Simulation summary

Calculations on Pt4HfS6 in C2/m with r2SCAN+D4 yield a volume of 22.8 Å³/atom.

Calculations on TiTaO3N in P21 with r2SCANh yield a formation energy of -2.71 eV/atom.

With Boltzmann equation in PET-OMat, on a structure that the potential relaxed and DFT didn't, we obtain for Pr2O2Te in I4/mmm (temperature: 300) a share of the lattice thermal conductivity that is tunnelling between modes at 300 K by the Boltzmann equation in a learned potential of 1.00 %, a share of the heat-carrying phonons' scattering that is by four-phonon collisions at 300 K by the Boltzmann equation in a learned potential of 12.0 %, a free path beyond which half of the heat is carried at 300 K by the Boltzmann equation in a learned potential of 25.5 nm, a lattice thermal conductivity along a at 300 K by the Boltzmann equation in a learned potential of 11.33 W/(m K), a lattice thermal conductivity along b at 300 K by the Boltzmann equation in a learned potential of 11.33 W/(m K) and a lattice thermal conductivity along c at 300 K by the Boltzmann equation in a learned potential of 3.26 W/(m K).

With r²SCAN, we obtain for KYHf3CN4 in R-3m a density of 8.81 g/cm³, an energy above competing phases of 56 meV/atom and a cohesive energy of 6.62 eV/atom.